Relaxed structures from a DFT study of interstitial C near the interface of Al2O3 on 4H-SiC(0001)

They can include metastable forms and reference structures, such as a clean host or a free molecule. Learned potentials proposed many of the starting structures, and made any amorphous part.

A periodic cell (Al50C76H4O81Si75, charge -2), relaxed in r2SCAN:
286
Lattice="11.0974 0 0 -0.4268 11.0892 0 0.2194 0.2714 24.2736" pbc="T T T"
C 2.293 2.283 0.149
C 0.417 8.161 0.117
C 11.091 0.028 0.187
C 8.145 0.742 0.192
C 10.322 3.051 0.175
C 7.317 3.714 0.237
C 4.314 4.455 0.203
C 6.488 6.66 0.243
C 2.589 10.305 0.238
C 5.189 1.465 0.301
C 3.45 7.475 0.332
C 5.556 9.58 0.3
C 1.303 5.186 0.367
C 9.447 5.952 0.419
C 8.617 8.965 0.356
Si 0.48 1.763 0.683
Si 3.468 0.942 0.813
Si 8.605 2.484 0.786
Si 5.604 3.23 0.831
Si 4.753 6.174 0.806
Si 1.704 6.969 0.839
Si 0.858 9.892 0.797
Si 6.465 0.218 0.854
Si 2.653 3.983 0.928
Si 7.721 5.424 0.907
Si 9.886 7.688 0.931
Si 6.863 8.399 0.869
Si 9.011 10.698 0.938
Si 10.702 4.699 1.023
Si 3.876 9.172 0.995
C 3.457 1.013 2.739
C 0.501 1.774 2.681
C 8.596 2.498 2.731
C 4.734 6.202 2.742
C 0.878 9.884 2.741
C 6.449 0.271 2.768
C 5.595 3.237 2.75
C 2.612 3.981 2.8
C 7.72 5.448 2.8
C 1.735 6.942 2.759
C 9.867 7.686 2.814
C 6.891 8.41 2.778
C 9.006 10.658 2.816
C 10.707 4.712 2.864
C 3.88 9.165 2.855
Si 1.745 0.526 3.352
Si 9.883 1.293 3.377
Si 6.883 2.003 3.369
Si 3.894 2.735 3.386
Si 0.906 3.469 3.405
Si 8.988 4.21 3.423
Si 6.004 4.964 3.395
Si 3.032 5.72 3.39
Si 0.044 6.453 3.435
Si 8.152 7.179 3.417
Si 5.17 7.92 3.406
Si 2.158 8.67 3.407
Si 10.287 9.418 3.413
Si 7.299 10.144 3.411
Si 4.312 10.891 3.414
C 1.74 0.535 5.276
C 9.862 1.292 5.293
C 6.868 2.014 5.287
C 3.882 2.751 5.295
C 0.895 3.486 5.306
C 8.99 4.229 5.319
C 6.003 4.976 5.301
C 3.023 5.72 5.3
C 0.038 6.454 5.326
C 8.145 7.191 5.317
C 5.161 7.927 5.312
C 2.162 8.667 5.312
C 10.279 9.415 5.311
C 7.289 10.146 5.311
C 4.302 10.895 5.312
Si 6.436 0.292 5.924
Si 3.443 1.031 5.916
Si 0.468 1.766 5.921
Si 8.566 2.508 5.927
Si 5.589 3.249 5.917
Si 2.601 3.988 5.918
Si 10.705 4.722 5.929
Si 7.711 5.467 5.932
Si 4.728 6.208 5.935
Si 1.744 6.946 5.94
Si 9.851 7.692 5.934
Si 6.862 8.424 5.941
Si 3.875 9.165 5.929
Si 0.888 9.904 5.924
Si 8.999 10.652 5.919
C 6.423 0.293 7.816
C 3.437 1.038 7.81
C 0.46 1.771 7.815
C 8.549 2.514 7.825
C 5.582 3.262 7.814
C 2.592 3.996 7.818
C 10.697 4.731 7.821
C 7.711 5.478 7.822
C 4.723 6.215 7.833
C 1.74 6.945 7.835
C 9.846 7.7 7.817
C 6.852 8.432 7.835
C 3.868 9.171 7.833
C 0.887 9.902 7.819
C 8.989 10.656 7.812
Si 8.12 0.784 8.448
Si 5.149 1.537 8.433
Si 2.166 2.272 8.444
Si 10.262 3 8.436
Si 10.703 11.131 8.442
Si 7.28 3.77 8.471
Si 4.298 4.489 8.454
Si 1.305 5.22 8.46
Si 9.417 5.981 8.453
Si 6.435 6.704 8.474
Si 3.443 7.449 8.472
Si 0.454 8.175 8.459
Si 8.56 8.931 8.454
Si 5.573 9.663 8.48
Si 2.587 10.408 8.458
C 8.096 0.784 10.346
C 5.139 1.553 10.305
C 10.241 2.994 10.32
C 9.423 6.004 10.329
C 8.552 8.945 10.335
C 10.702 11.121 10.333
C 2.162 2.283 10.355
C 7.275 3.795 10.398
C 4.285 4.491 10.355
C 1.29 5.212 10.369
C 6.435 6.709 10.365
C 3.43 7.455 10.38
C 0.457 8.167 10.36
C 5.559 9.669 10.4
C 2.58 10.421 10.364
Si 0.441 1.771 10.908
Si 8.525 2.507 10.906
Si 8.975 10.663 10.94
Si 6.379 0.318 10.996
Si 3.449 1.063 10.954
Si 5.562 3.265 10.972
Si 2.577 4.006 10.96
Si 10.653 4.731 10.962
Si 4.73 6.22 10.969
Si 1.724 6.923 10.981
Si 9.831 7.727 10.982
Si 6.852 8.432 11.017
Si 3.851 9.183 11.002
Si 0.882 9.886 10.968
Si 7.752 5.543 11.051
H 0.449 1.747 12.387
O 10.52 4.669 12.547
H 4.7 6.189 12.461
O 6.175 0.444 12.635
O 3.555 1.141 12.622
O 8.414 2.436 12.562
O 5.498 3.169 12.635
O 2.653 4.021 12.634
O 1.807 6.879 12.648
O 9.732 7.91 12.634
O 6.903 8.314 12.614
O 0.872 9.694 12.619
O 9.071 10.759 12.575
O 7.975 5.706 12.685
O 3.729 9.306 12.655
Al 8.094 7.48 13.607
Al 4.254 10.941 13.572
Al 6.829 2.317 13.708
Al 3.772 2.826 13.653
Al 9.226 4.201 13.671
Al 2.034 8.54 13.697
Al 10.202 9.446 13.737
Al 9.55 1.103 13.767
Al 2.476 5.489 13.926
O 10.235 2.712 14.218
O 10.535 11.191 14.403
O 7.61 3.784 14.533
O 7.947 1.051 14.607
O 4.97 1.831 14.646
O 2.728 10.27 14.628
O 2.047 1.9 14.728
O 3.767 4.397 14.721
O 2.885 7.157 14.722
O 8.735 8.912 14.66
O 0.486 8.686 14.795
Al 1.163 11.233 14.844
O 1.112 4.717 14.966
O 9.536 5.413 15.021
Al 0.653 2.951 15.052
O 5.241 10.445 15.14
O 7.433 6.927 15.233
Al 7.59 5.199 15.653
Al 7.125 0.18 15.855
Al 11.017 5.696 15.879
Al 3.918 9.709 16.113
Al 8.119 8.432 16.283
Al 4.777 1.54 16.383
Al 4.294 4.507 16.399
O 6.038 4.43 16.55
Al 2.98 7.276 16.479
Al 0.458 8.704 16.639
O 0.684 10.725 16.561
O 11.108 2.449 16.676
O 1.035 6.894 16.735
O 4.621 8.113 16.822
O 6.455 1.563 16.874
O 2.379 8.957 16.857
O 7.433 10.097 16.938
O 3.559 11.21 17.05
O 3.934 2.897 17.139
O 9.766 8.497 17.116
O 3.212 5.677 17.227
O 8.289 4.874 17.298
Al 0.238 0.905 17.517
O 10.827 5.059 17.545
Al 7.13 3.228 17.552
Al 10.093 3.465 17.822
O 7.291 7.526 17.791
Al 2.031 10.589 17.885
O 8.675 2.462 17.979
Al 1.452 5.614 18.139
O 1.806 1.169 18.311
Al 8.527 6.335 18.349
Al 2.797 2.617 18.401
Al 5.534 7.834 18.363
O 9.752 11.181 18.541
O 1.665 3.922 18.574
O 0.654 9.074 18.62
Al 7.263 10.33 18.742
Al 9.977 8.927 18.948
O 5.691 9.574 18.995
O 6.4 3.409 19.233
O 9.787 7.146 19.345
O 10.605 2.64 19.396
O 2.718 10.167 19.416
O 5.534 6.28 19.477
O 7.61 0.815 19.607
Al 9.358 1.33 19.561
O 1.659 6.6 19.635
O 3.828 8.05 19.697
Al 2.04 8.473 19.735
O 8.37 9.345 19.685
O 8.223 5.396 19.816
Al 6.561 4.977 20.028
Al 4.361 10.26 19.964
O 2.876 2.649 20.134
Al 1.088 3.015 20.121
O 4.966 0.96 20.217
Al 6.363 2.016 20.368
Al 4.474 6.906 20.819
Al 9.449 6.23 20.913
O 0.697 4.343 21.126
Al 1.572 5.869 21.342
O 10.359 9.361 21.282
Al 3.763 1.825 21.357
O 9.605 0.686 21.457
O 0.932 1.773 21.46
O 1.799 8.681 21.549
Al 8.501 9.157 21.475
O 5.027 3.064 21.599
O 3.445 5.635 21.565
O 11.037 6.704 21.695
O 4.316 10.068 21.715
O 2.629 0.395 21.813
C 1.341 0.63 21.807
O 7.484 2.293 21.794
O 6.599 5.117 21.84
O 8.362 7.376 21.801
O 5.73 7.736 21.781
O 9.308 4.669 22.045
O 7.043 10.195 21.979
Al 0.252 8.285 22.348
Al 8.151 0.741 22.469
Al 10.374 10.86 22.482
Al 7.758 3.903 22.561
Al 4.108 4.229 22.594
Al 6.915 6.737 22.577
Al 2.845 9.732 22.641
Al 10.92 4.215 22.686
Al 5.582 9.336 22.657
O 2.949 2.809 22.98
O 1.293 5.241 23.208
O 3.73 8.197 23.219
O 9.17 9.497 23.221
H 5.451 1.745 23.478
H 9.689 6.243 23.604

A periodic cell (Al50C76H4O81Si75, charge -2), relaxed in r2SCAN:
286
Lattice="11.0974 0 0 -0.4268 11.0892 0 0.2194 0.2714 24.2736" pbc="T T T"
C 8.2 0.739 0.153
C 2.319 2.293 0.172
C 10.358 3.064 0.189
C 7.337 3.703 0.246
C 4.335 4.455 0.211
C 6.51 6.648 0.232
C 0.479 8.168 0.159
C 2.63 10.291 0.242
C 0.094 0.057 0.252
C 5.221 1.463 0.29
C 8.705 8.89 0.26
C 5.596 9.574 0.28
C 1.321 5.212 0.4
C 9.482 5.943 0.435
C 3.478 7.455 0.385
Si 0.514 1.749 0.694
Si 6.513 0.218 0.828
Si 3.497 0.931 0.8
Si 8.647 2.478 0.778
Si 5.624 3.225 0.837
Si 4.781 6.166 0.829
Si 6.924 8.383 0.827
Si 0.886 9.925 0.819
Si 9.118 10.673 0.808
Si 2.672 3.99 0.936
Si 7.749 5.418 0.902
Si 1.733 6.978 0.898
Si 9.948 7.672 0.963
Si 3.914 9.172 1.001
Si 10.733 4.694 1.055
C 6.485 0.269 2.749
C 3.487 1.014 2.736
C 0.535 1.792 2.709
C 8.627 2.491 2.724
C 5.621 3.234 2.754
C 2.637 3.988 2.81
C 7.748 5.444 2.8
C 4.768 6.198 2.757
C 1.767 6.944 2.804
C 9.905 7.679 2.835
C 6.93 8.406 2.751
C 0.923 9.881 2.773
C 9.035 10.632 2.755
C 10.735 4.714 2.89
C 3.919 9.163 2.862
Si 9.915 1.271 3.347
Si 1.773 0.53 3.356
Si 6.914 1.998 3.358
Si 3.917 2.734 3.384
Si 0.933 3.47 3.425
Si 9.016 4.204 3.425
Si 6.036 4.96 3.398
Si 3.063 5.721 3.406
Si 8.184 7.178 3.412
Si 5.21 7.922 3.4
Si 2.194 8.676 3.427
Si 10.32 9.423 3.405
Si 7.343 10.14 3.381
Si 4.347 10.893 3.405
Si 0.076 6.453 3.46
C 1.77 0.538 5.285
C 9.887 1.284 5.281
C 6.895 2.013 5.282
C 3.907 2.753 5.298
C 0.923 3.493 5.325
C 9.016 4.228 5.323
C 6.032 4.975 5.306
C 3.053 5.721 5.315
C 0.065 6.456 5.347
C 8.172 7.191 5.318
C 5.194 7.929 5.312
C 2.196 8.669 5.332
C 10.306 9.418 5.313
C 7.318 10.145 5.298
C 4.332 10.898 5.31
Si 6.466 0.29 5.914
Si 3.47 1.033 5.914
Si 0.492 1.765 5.915
Si 8.594 2.502 5.917
Si 5.615 3.248 5.911
Si 2.628 3.99 5.924
Si 10.731 4.724 5.936
Si 7.739 5.468 5.931
Si 4.759 6.211 5.935
Si 9.877 7.697 5.936
Si 6.891 8.428 5.936
Si 3.908 9.168 5.93
Si 0.915 9.907 5.925
Si 9.024 10.651 5.912
Si 1.774 6.949 5.95
C 6.448 0.295 7.814
C 3.462 1.042 7.812
C 0.481 1.772 7.816
C 8.574 2.515 7.822
C 5.607 3.265 7.812
C 2.616 4 7.824
C 10.718 4.734 7.831
C 7.736 5.483 7.824
C 4.748 6.222 7.837
C 1.764 6.95 7.848
C 9.868 7.705 7.824
C 6.876 8.437 7.838
C 3.896 9.177 7.841
C 0.909 9.905 7.826
C 9.012 10.658 7.814
Si 8.144 0.786 8.443
Si 5.172 1.539 8.426
Si 2.187 2.275 8.439
Si 10.286 3.001 8.433
Si 4.323 4.494 8.447
Si 10.724 11.134 8.441
Si 7.306 3.772 8.46
Si 1.327 5.224 8.461
Si 9.44 5.986 8.456
Si 6.459 6.709 8.472
Si 3.468 7.456 8.476
Si 0.475 8.18 8.463
Si 8.583 8.935 8.457
Si 5.598 9.669 8.483
Si 2.609 10.412 8.458
C 8.117 0.788 10.346
C 5.159 1.56 10.302
C 10.263 2.998 10.319
C 4.307 4.499 10.35
C 9.443 6.009 10.336
C 8.57 8.948 10.344
C 10.72 11.127 10.339
C 2.179 2.29 10.352
C 7.3 3.798 10.392
C 1.309 5.219 10.374
C 6.455 6.714 10.366
C 3.451 7.465 10.391
C 0.473 8.174 10.37
C 5.58 9.679 10.413
C 2.597 10.43 10.37
Si 3.464 1.075 10.949
Si 0.461 1.775 10.909
Si 8.55 2.51 10.894
Si 5.586 3.274 10.947
Si 2.597 4.013 10.947
Si 8.994 10.666 10.939
Si 6.4 0.331 10.995
Si 10.672 4.734 10.961
Si 7.769 5.545 11.045
Si 4.751 6.227 10.968
Si 1.741 6.931 10.982
Si 9.848 7.731 10.991
Si 6.87 8.436 11.021
Si 3.868 9.197 11.009
Si 0.897 9.894 10.975
H 0.469 1.751 12.392
O 10.533 4.662 12.547
H 4.721 6.187 12.462
O 6.195 0.492 12.643
O 3.567 1.177 12.619
O 8.436 2.438 12.556
O 5.527 3.188 12.621
O 2.688 4.035 12.625
O 9.738 7.908 12.65
O 6.911 8.303 12.619
O 0.878 9.703 12.631
O 9.082 10.755 12.579
O 7.983 5.692 12.687
O 1.812 6.888 12.653
O 3.736 9.341 12.665
Al 3.877 2.896 13.586
Al 9.224 4.177 13.642
Al 8.094 7.46 13.609
Al 4.244 10.977 13.569
Al 6.853 2.277 13.673
Al 2.028 8.568 13.701
Al 9.558 1.097 13.775
Al 10.17 9.448 13.75
Al 2.485 5.508 13.909
O 10.237 2.707 14.224
O 10.493 11.168 14.447
O 7.608 3.751 14.522
O 7.955 1.034 14.609
O 4.957 1.834 14.627
O 3.8 4.428 14.701
O 2.881 7.191 14.722
O 8.706 8.895 14.675
O 2.713 10.275 14.652
O 1.987 1.844 14.834
O 0.475 8.742 14.829
O 1.122 4.722 14.942
Al 1.115 11.197 14.887
O 9.521 5.397 14.996
Al 0.644 2.951 15.077
O 5.234 10.439 15.118
O 7.429 6.898 15.246
Al 7.61 5.163 15.624
Al 11.02 5.722 15.819
Al 6.68 11.259 15.842
Al 3.915 9.702 16.092
Al 8.072 8.398 16.29
Al 4.74 1.558 16.358
Al 4.305 4.549 16.382
Al 2.941 7.297 16.478
O 6.053 4.464 16.552
O 11.034 2.486 16.703
O 1.035 6.921 16.696
Al 0.418 8.714 16.684
O 0.635 10.74 16.651
O 6.421 1.563 16.835
O 4.589 8.118 16.826
O 2.358 8.993 16.896
O 7.391 10.093 16.962
O 3.966 2.942 17.139
O 9.704 8.458 17.125
O 3.609 11.198 17.063
O 3.203 5.695 17.212
O 8.333 4.768 17.285
Al 7.047 3.185 17.536
O 10.825 5.096 17.461
Al 0.331 1.021 17.572
Al 9.966 3.581 17.752
O 7.196 7.468 17.804
O 8.626 2.414 17.918
Al 2.086 10.637 17.855
Al 1.403 5.624 18.102
O 1.935 1.252 18.26
Al 2.855 2.731 18.441
Al 8.345 6.218 18.372
Al 5.438 7.811 18.398
O 1.614 3.934 18.5
O 0.542 8.934 18.624
Al 7.132 10.313 18.755
O 10.451 0.335 18.894
Al 9.904 8.643 18.965
O 5.581 9.562 19.043
O 6.296 3.361 19.203
O 9.677 6.934 19.306
O 10.457 2.904 19.41
O 7.498 0.831 19.528
Al 9.164 1.589 19.468
O 5.422 6.272 19.523
O 2.532 10.163 19.471
O 1.574 6.557 19.614
O 8.331 9.355 19.596
O 3.738 8.079 19.706
Al 1.922 8.389 19.741
O 8.05 5.275 19.82
Al 4.205 10.221 20.011
Al 1.024 3.148 20.067
Al 6.378 4.909 20.087
O 4.854 0.945 20.247
O 2.859 2.867 20.166
Al 6.267 1.993 20.387
Al 10.503 11.077 20.665
O 1.018 1.344 20.94
Al 9.323 6.124 20.919
Al 4.385 6.958 20.875
O 10.313 9.341 20.94
O 9.537 0.864 21.212
O 0.706 4.378 21.209
Al 3.695 1.925 21.37
Al 1.475 6.056 21.437
Al 8.454 9.112 21.445
C 2.079 0.764 21.519
O 5.014 3.115 21.571
O 3.395 5.677 21.602
O 8.203 7.339 21.627
O 1.694 8.315 21.578
O 10.827 6.743 21.733
O 7.446 2.284 21.766
O 5.669 7.812 21.781
O 4.137 10.044 21.764
O 6.505 5.121 21.888
O 9.242 4.631 22.044
O 7.103 10.227 21.983
O 1.348 10.725 21.966
Al 8.265 0.782 22.451
Al -0.025 8.381 22.453
Al 7.69 3.892 22.576
Al 4.088 4.287 22.6
Al 6.833 6.76 22.565
Al 5.544 9.423 22.641
Al 10.88 4.306 22.736
Al 2.684 9.513 22.734
O 2.913 2.849 22.975
O 9.341 9.098 23.093
O 1.238 5.368 23.245
O 3.689 8.1 23.253
H 5.476 1.751 23.467
H 9.729 6.259 23.619

A periodic cell (Al50C76H4O81Si75, charge -3, net moment 1 μB), relaxed in r2SCAN:
286
Lattice="11.0974 0 0 -0.4268 11.0892 0 0.2194 0.2714 24.2736" pbc="T T T"
C 0.42 8.167 0.118
C 11.092 0.012 0.227
C 8.14 0.727 0.23
C 2.312 2.284 0.165
C 10.32 3.006 0.2
C 7.328 3.701 0.248
C 4.327 4.463 0.218
C 6.495 6.659 0.24
C 5.194 1.463 0.316
C 1.3 5.143 0.296
C 3.457 7.489 0.297
C 5.555 9.58 0.313
C 2.585 10.318 0.253
C 9.449 5.939 0.406
C 8.616 8.958 0.368
Si 0.488 1.744 0.699
Si 3.471 0.945 0.828
Si 8.613 2.468 0.804
Si 5.613 3.229 0.834
Si 4.76 6.183 0.794
Si 1.706 6.949 0.776
Si 0.861 9.887 0.81
Si 6.461 0.21 0.877
Si 2.659 3.98 0.926
Si 7.729 5.417 0.9
Si 9.887 7.674 0.917
Si 6.863 8.397 0.872
Si 10.697 4.67 0.969
Si 3.869 9.174 0.989
Si 9.015 10.684 0.959
C 0.509 1.762 2.698
C 8.597 2.488 2.747
C 4.736 6.204 2.737
C 1.739 6.925 2.723
C 6.447 0.265 2.787
C 3.46 1.008 2.754
C 5.597 3.232 2.757
C 2.615 3.977 2.8
C 10.713 4.702 2.836
C 7.723 5.443 2.798
C 9.869 7.677 2.808
C 6.891 8.405 2.784
C 0.881 9.875 2.752
C 9.005 10.649 2.835
C 3.878 9.159 2.855
Si 1.749 0.518 3.362
Si 9.887 1.286 3.386
Si 6.883 1.999 3.378
Si 3.895 2.732 3.388
Si 0.907 3.465 3.398
Si 8.996 4.205 3.414
Si 6.006 4.962 3.39
Si 3.034 5.716 3.378
Si 0.047 6.439 3.411
Si 8.155 7.173 3.412
Si 5.17 7.917 3.404
Si 2.158 8.655 3.394
Si 10.288 9.407 3.415
Si 7.299 10.137 3.42
Si 4.31 10.884 3.421
C 1.74 0.528 5.285
C 9.862 1.287 5.302
C 6.866 2.011 5.296
C 3.881 2.748 5.3
C 0.894 3.483 5.305
C 8.992 4.226 5.316
C 6.003 4.973 5.3
C 3.022 5.716 5.295
C 0.04 6.447 5.313
C 8.145 7.186 5.317
C 5.16 7.922 5.313
C 2.16 8.656 5.307
C 10.278 9.409 5.314
C 7.287 10.141 5.32
C 4.3 10.889 5.32
Si 6.433 0.287 5.928
Si 3.442 1.027 5.919
Si 0.468 1.762 5.922
Si 8.565 2.506 5.928
Si 5.587 3.247 5.919
Si 2.599 3.986 5.916
Si 10.706 4.719 5.924
Si 7.711 5.463 5.929
Si 4.727 6.204 5.932
Si 1.742 6.939 5.934
Si 9.852 7.684 5.929
Si 6.861 8.419 5.941
Si 3.872 9.157 5.926
Si 0.887 9.896 5.923
Si 8.998 10.647 5.921
C 6.42 0.29 7.819
C 3.435 1.035 7.812
C 0.457 1.769 7.817
C 8.545 2.513 7.828
C 5.579 3.261 7.817
C 2.589 3.994 7.818
C 10.693 4.728 7.819
C 7.708 5.475 7.822
C 4.719 6.211 7.833
C 1.736 6.94 7.832
C 9.843 7.696 7.815
C 6.849 8.428 7.834
C 3.864 9.165 7.83
C 0.884 9.897 7.819
C 8.987 10.654 7.815
Si 5.146 1.535 8.436
Si 2.163 2.269 8.444
Si 10.259 2.998 8.436
Si 10.7 11.128 8.443
Si 8.117 0.783 8.451
Si 7.276 3.768 8.475
Si 4.295 4.485 8.458
Si 1.3 5.217 8.46
Si 9.414 5.978 8.453
Si 6.431 6.701 8.473
Si 3.439 7.444 8.471
Si 0.451 8.171 8.458
Si 8.558 8.929 8.453
Si 5.568 9.659 8.478
Si 2.584 10.403 8.457
C 8.089 0.785 10.349
C 5.135 1.552 10.305
C 10.236 2.994 10.32
C 9.418 6.006 10.329
C 8.547 8.948 10.334
C 10.698 11.121 10.334
C 2.157 2.279 10.352
C 7.269 3.797 10.403
C 4.28 4.487 10.361
C 1.283 5.209 10.369
C 6.428 6.71 10.363
C 3.424 7.45 10.378
C 0.452 8.166 10.359
C 5.551 9.665 10.392
C 2.576 10.416 10.36
Si 3.445 1.058 10.949
Si 0.436 1.771 10.907
Si 8.519 2.51 10.911
Si 8.969 10.666 10.945
Si 6.37 0.311 10.997
Si 5.557 3.26 10.986
Si 2.569 4.001 10.962
Si 10.644 4.731 10.965
Si 4.725 6.218 10.971
Si 1.718 6.92 10.982
Si 9.825 7.73 10.983
Si 6.846 8.437 11.011
Si 3.845 9.178 11.005
Si 0.878 9.885 10.968
Si 7.745 5.55 11.054
H 0.44 1.754 12.387
O 10.504 4.67 12.55
H 4.698 6.191 12.462
O 6.16 0.417 12.627
O 3.54 1.126 12.61
O 8.414 2.445 12.566
O 5.499 3.158 12.643
O 2.621 4.008 12.633
O 1.798 6.875 12.647
O 9.727 7.925 12.632
O 6.899 8.339 12.607
O 0.868 9.697 12.618
O 9.066 10.773 12.578
O 7.964 5.738 12.681
O 3.719 9.29 12.657
Al 8.084 7.516 13.615
Al 4.26 10.953 13.592
Al 6.832 2.368 13.719
Al 3.675 2.769 13.691
Al 9.218 4.229 13.695
Al 2.039 8.537 13.701
Al 10.209 9.457 13.739
Al 9.533 1.118 13.781
Al 2.443 5.474 13.934
O 10.219 2.727 14.247
O 10.538 11.208 14.399
O 7.592 3.84 14.521
O 7.916 1.08 14.597
O 2.73 10.262 14.623
O 4.911 1.788 14.65
O 2.06 1.901 14.669
O 3.704 4.359 14.73
O 2.87 7.132 14.73
O 8.748 8.933 14.666
O 0.489 8.688 14.79
Al 1.166 11.221 14.845
Al 0.66 2.936 15.045
O 1.071 4.71 14.966
O 9.501 5.465 15.013
O 5.252 10.432 15.148
O 7.382 6.999 15.225
Al 7.541 5.277 15.648
Al 7.111 0.228 15.874
Al 10.975 5.684 15.896
Al 3.928 9.688 16.113
Al 8.115 8.476 16.3
Al 4.742 1.526 16.402
Al 4.239 4.474 16.403
O 5.975 4.396 16.48
Al 2.978 7.252 16.491
Al 0.457 8.686 16.638
O 0.697 10.701 16.552
O 0.146 2.372 16.673
O 0.998 6.872 16.747
O 4.619 8.097 16.828
O 2.379 8.926 16.835
O 6.406 1.564 16.892
O 7.468 10.158 16.933
O 3.545 11.179 17.045
O 9.771 8.518 17.132
O 3.882 2.873 17.159
O 3.174 5.649 17.238
O 8.108 5.117 17.315
O 8.703 2.598 17.502
Al 7.132 3.303 17.472
O 10.776 5.009 17.534
Al 0.279 0.848 17.55
Al 10.19 3.357 17.787
O 7.282 7.67 17.848
Al 2.039 10.53 17.903
Al 1.407 5.59 18.16
O 1.833 1.1 18.349
Al 2.753 2.585 18.431
Al 8.508 6.442 18.405
Al 5.501 7.865 18.401
O 1.587 3.868 18.547
O 0.707 9.082 18.619
O 9.852 11.057 18.602
Al 7.28 10.331 18.732
Al 10.014 8.989 18.976
O 5.689 9.634 19.005
O 6.51 3.417 19.209
O 10.562 2.481 19.366
O 9.815 7.207 19.387
O 2.793 10.125 19.407
O 7.744 0.87 19.542
O 5.605 6.252 19.482
O 1.665 6.604 19.633
O 3.87 7.961 19.628
Al 2.094 8.455 19.741
O 8.386 9.397 19.736
Al 9.525 1.073 19.796
O 8.315 5.409 19.844
Al 6.658 4.972 20.03
Al 4.4 10.375 19.967
O 5.001 1.045 20.177
O 2.804 2.656 20.166
Al 1.024 3.007 20.154
Al 6.446 2.033 20.328
Al 4.509 6.859 20.795
O 0.573 4.46 20.946
Al 9.549 6.185 20.951
Al 1.549 5.857 21.35
O 10.379 9.394 21.319
Al 3.755 1.874 21.379
O 1.837 8.747 21.543
Al 8.523 9.135 21.52
O 9.589 0.669 21.554
O 5.018 3.131 21.565
O 3.441 5.655 21.58
C 1.233 0.802 21.736
O -0.005 6.755 21.744
O 4.335 10.139 21.706
O 2.605 0.53 21.839
O 0.834 2.178 21.783
O 7.468 2.248 21.826
O 6.678 5.1 21.846
O 8.413 7.349 21.825
O 5.741 7.709 21.774
O 7.026 10.165 21.996
O 9.399 4.549 22.067
Al 0.302 8.331 22.351
Al 8.107 0.693 22.54
Al 10.439 10.899 22.512
Al 11.046 3.849 22.583
Al 7.819 3.874 22.573
Al 4.122 4.257 22.608
Al 6.948 6.726 22.571
Al 2.821 9.896 22.598
Al 5.529 9.298 22.671
O 3.035 2.823 23.033
O 1.317 5.076 23.14
O 3.774 8.29 23.204
O 9.158 9.525 23.243
H 5.45 1.736 23.492
H 9.717 6.194 23.593
